Computed values

Compound; Symmetry; experimental value; Theory; Remark; Result
Cu2InSn4; R-3m; -; PET-OMat-S (machine-learned potential); -; "C44 15.88 GPa; Voigt-Reuss-Hill Poisson ratio ν_VRH 0.400; longitudinal wave speed cL in a polycrystal 3.085 km s⁻¹; speed of sound (shear waves, polycrystal) 1.259 km s⁻¹; Debye temperature from elastic constants 147.7 K"
P5Ta4; I4/m; -; SevenNet-l3i5 (machine-learned potential); -; "C44 27.76 GPa; Voigt-Reuss-Hill Poisson ratio ν_VRH 0.367; longitudinal wave speed cL in a polycrystal 4.321 km s⁻¹; speed of sound (shear waves, polycrystal) 1.979 km s⁻¹; Debye temperature from elastic constants 255.7 K"
Cu; Fm-3m; C44 = 75 GPa (single crystal, 300 K), Poisson's ratio = 0.33 (fcc, approximate), longitudinal speed of sound = 4760 m/s (298 K, annealed), transverse speed of sound = 2.27 km/s (approximate), Debye temperature = 343 K (low-temperature value); PBEsol; -; "C44 92.27 GPa; Voigt-Reuss-Hill Poisson ratio ν_VRH 0.341; longitudinal wave speed cL in a polycrystal 5.125 km s⁻¹; speed of sound (shear waves, polycrystal) 2.516 km s⁻¹; Debye temperature from elastic constants 374.4 K"
AlNbO6Pb2; Fm-3m; -; PBEsol; -; "C44 108.1 GPa; Voigt-Reuss-Hill Poisson ratio ν_VRH 0.280; longitudinal wave speed cL in a polycrystal 5.983 km s⁻¹; speed of sound (shear waves, polycrystal) 3.307 km s⁻¹; Debye temperature from elastic constants 479.7 K"
BCo2FO3; R-3c; -; HSE06; not the ground state; "C44 5.60 GPa; maximum local spin moment 2.628 μ_B; Voigt-Reuss-Hill Poisson ratio ν_VRH 0.408"
CaSe2Y; R-3m; -; SevenNet-l3i5 (machine-learned potential); -; "C44 38.49 GPa; Voigt-Reuss-Hill Poisson ratio ν_VRH 0.305; longitudinal wave speed cL in a polycrystal 4.325 km s⁻¹; speed of sound (shear waves, polycrystal) 2.291 km s⁻¹; Debye temperature from elastic constants 260.4 K"
HfPtIn5; P4/mmm; -; PET-OMat-S (machine-learned potential); -; "C44 21.79 GPa; Voigt-Reuss-Hill Poisson ratio ν_VRH 0.370; longitudinal wave speed cL in a polycrystal 3.259 km s⁻¹; speed of sound (shear waves, polycrystal) 1.480 km s⁻¹; Debye temperature from elastic constants 175.3 K"
Ni4PtTi5; P4/mmm; -; EAM (force field); doubtful: it relaxed to a cell whose proportions differ from the given one's by over 8%; "C44 86.96 GPa; Voigt-Reuss-Hill Poisson ratio ν_VRH 0.377"